Q: What does DFT (r2SCAN) give for Cr3RuIr4 (Pmma)?
A: The total DOS at the Fermi energy calculated with SOC is 0.69 per eV per atom and the cohesive energy with SOC is 5.49 eV per atom.

Task: estimate the DFT (r2SCAN) result for Ba6Ga2Bi (Immm).
Answer: total DOS at the Fermi energy calculated with SOC 0.39 per eV per atom

Task: estimate the r2SCAN+rVV10 result for Ag2SnTe3 (Cc).
Answer: total DOS at the Fermi energy calculated with SOC 0.006 per eV per atom

Q: What does DFT (r2SCAN) give for NiAuSn4 (P4/mmm)?
A: The total DOS at the Fermi energy calculated with SOC is 0.44 per eV per atom.

Q: What does DFT (r2SCAN) give for Sr2IrPt3Sb4 (P-4m2)?
A: The total DOS at the Fermi energy calculated with SOC is 0.55 per eV per atom.

Task: estimate the DFT (r2SCAN) result for Y5Pt2As (I4/mcm).
Answer: total DOS at the Fermi energy calculated with SOC 0.71 per eV per atom

Task: estimate the DFT (r2SCAN) result for ordered W0.75Mo0.25B (Imm2).
Answer: total DOS at the Fermi energy calculated with SOC 0.29 per eV per atom

Q: What does DFT (r2SCAN) give for Ti2Nb4C3Sb3 (C2/c)?
A: The total DOS at the Fermi energy calculated with SOC is 0.32 per eV per atom.

Q: What does DFT (r2SCAN) give for SrPt4In6 (I-42m)?
A: The total DOS at the Fermi energy calculated with SOC is 0.40 per eV per atom.

Task: estimate the DFT (r2SCAN) result for TaPd6Cu3 (P21/m).
Answer: total DOS at the Fermi energy calculated with SOC 0.39 per eV per atom

Q: What does DFT (r2SCAN) give for VPt6Al (P4/mmm)?
A: The total DOS at the Fermi energy calculated with SOC is 0.56 per eV per atom and the cohesive energy with SOC is 5.51 eV per atom.

Task: estimate the DFT (r2SCAN) result for Pd3Ag3Au2 (Immm).
Answer: total DOS at the Fermi energy calculated with SOC 0.27 per eV per atom